{"formula": "CaAl3Ge", "sg": "P1", "case": "Sr substituting for Ca, 1 in 5", "xc": "DFT-PBEsol", "mean density of states in a window of roughly ±0.4 eV centred on E_F [states/eV per atom]": 0.429}
{"formula": "Hf2Mo2C3Si", "sg": "P3m1", "case": "P substituting for C (site 1 of 6), 16.7% P", "xc": "r²SCAN-L", "mean density of states in a window of roughly ±0.4 eV centred on E_F [states/eV per atom]": 0.449}
{"formula": "Ni2AuZn", "sg": "I4/mmm, #139", "xc": "EV93", "mean density of states in a window of roughly ±0.4 eV centred on E_F [states/eV per atom]": 1.093}
{"formula": "CaMgF4", "sg": "I41md, #109", "xc": "GAM", "cell volume per atom [Å³/atom]": 13.8}
{"formula": "Fe3Sn", "sg": "Pm-3m", "case": "(111) surface, 6.5 Å film", "xc": "DFT (r2SCAN)", "computed band gap E_g [eV]": 0.00}
{"formula": "AuBi2Te", "sg": "R-3m, #166", "xc": "DFT-PBEsol", "remark": "doubtful: it relaxed to a cell whose proportions differ from the given one's by over 8%", "mean density of states in a window of roughly ±0.4 eV centred on E_F [states/eV per atom]": 0.548}
{"formula": "ordered Ge0.0625Si0.9375", "sg": "Pmm2, #25", "case": "neutral vacancy on the Si sublattice (V_Si) (site 8 of 11), calculated in a cell of 32 atoms", "xc": "GFN1-xTB (tight binding)", "computed E_LUMO − E_HOMO [eV]": 0.000}
{"formula": "LaRuGe3", "sg": "I4mm, #107", "case": "neutral vacancy on the La sublattice (V_La), pure-element reservoirs, 25-atom supercell", "xc": "DFT (r2SCAN)", "defect formation energy [eV]": 5.12}
{"formula": "Ti4ZnN3", "sg": "P63/mmc, #194", "xc": "PET-OMat-S (machine-learned potential)", "compression modulus [GPa]": 173}
{"formula": "corundum-type In2O3", "sg": "R-3c", "case": "Si substituting for O, 1 in 18", "xc": "hybrid DFT (HSE06)", "computed largest energy gap near the Fermi level [eV]": 0.833, "computed E_LUMO − E_HOMO [eV]": 0.833, "experimental value": "undoped In2O3 (corundum (α), R-3c): optical gap = 3.7 eV"}
{"formula": "(100) LaAg2Al2 surface", "sg": "I4/mmm, #139", "case": "film thickness 9.0 Å", "xc": "hybrid DFT (HSE06)", "remark": "doubtful: it includes the strain energy of another functional's geometry", "surface energy γ [J m-2]": 1.21}
{"formula": "ordered PbSn2Te0.5S0.5Se2", "sg": "Cmmm, #65", "xc": "DFT (r2SCAN)", "a-axis length [angstrom]": 6.126, "b lattice parameter [angstrom]": 18.29, "cell length c [angstrom]": 6.125, "crystal density [g/cc]": 6.606, "mean nearest-neighbour distance [angstrom]": 2.987, "average nearest-neighbor distance around Pb (CN = 6) [angstrom]": 3.073}
{"formula": "Pd5GaP", "sg": "P4/mmm, #123", "case": "Zn substituting for Ga (Zn_Ga), substitution level 1/4", "xc": "r²SCAN+D3(BJ)+SOC", "mean density of states in a window of roughly ±0.4 eV centred on E_F [states/eV per atom]": 0.204}
{"formula": "Ir4Ni", "sg": "C2/m, #12", "case": "Mn substituting for Ir (Mn_Ir), substitution level 1/24", "xc": "HSEsol", "mean density of states in a window of roughly ±0.4 eV centred on E_F [states/eV per atom]": 0.593, "spin polarization near the Fermi level [%]": -8.00, "net magnetic moment of the simulation cell (spin only) [μ_B]": 12.61, "highest spin magnetic moment among all atomic sites [μ_B]": 3.880}
{"formula": "Nb3GaC2", "sg": "P63/mmc", "case": "Sc substituting for Nb (3-fold site), 1 in 24", "xc": "PET-OMat-S (machine-learned potential)", "ΔE_sub [eV]": -0.56}
{"formula": "ordered Hf0.5Zr0.5As0.5P0.5", "sg": "P63mc, #186", "case": "Se substituting for P (Se_P), substitution level 1/8", "xc": "hybrid DFT (HSE06)", "mean density of states in a window of roughly ±0.4 eV centred on E_F [states/eV per atom]": 0.231}
{"formula": "ζ-Nb2O5", "case": "Ca substituting for Nb (Ca_Nb), substitution level 1/8", "xc": "r²SCAN-L", "net magnetic moment of the simulation cell (spin only) [μ_B]": 3, "highest spin magnetic moment among all atomic sites [μ_B]": 0.886}
{"formula": "RbCdInCl6", "sg": "P312", "case": "neutral H interstitial, 27-atom cell", "xc": "hybrid DFT (HSE06)", "displacement d_max of the most displaced host atom [angstrom]": 1.116}
{"formula": "schreibersite (Fe2NiP)", "case": "(100) surface plane, film thickness 8.9 Å", "xc": "PET-OMat-S (machine-learned potential)", "surface energy γ [J m-2]": 2.05}
{"formula": "CdGa4O7", "sg": "C2/c, #15", "case": "neutral vacancy on the Ga sublattice (V_Ga) (site 2 of 2), calculated in a cell of 24 atoms", "xc": "DFT (r2SCAN)", "computed E_LUMO − E_HOMO [eV]": 1.016}
{"formula": "Pt7Cu4", "sg": "P-1", "case": "neutral Pt vacancy (site 2 of 4), 33-atom cell, Cu-rich", "xc": "DFT-PBEsol", "defect formation energy [eV]": 1.24}
{"formula": "Tl2HSBr", "case": "(100) film, thickness ≈ 12 Å, indices referred to the ordered cell, K substituted for the outermost Tl", "xc": "hybrid DFT (HSE06)", "computed minimum direct band gap [eV]": 2.920}
{"formula": "(110) TiV2Cr surface", "sg": "P4/mmm, #123", "case": "film thickness 6.2 Å", "xc": "hybrid DFT (HSE06)", "WF [eV]": 4.74}
{"formula": "(100) LaRuNiAs2 surface", "sg": "P4/nmm, #129", "case": "film thickness 4.2 Å", "xc": "hybrid DFT (HSE06)", "mean density of states in a window of roughly ±0.2 eV centred on E_F [states/eV per atom]": 0.659}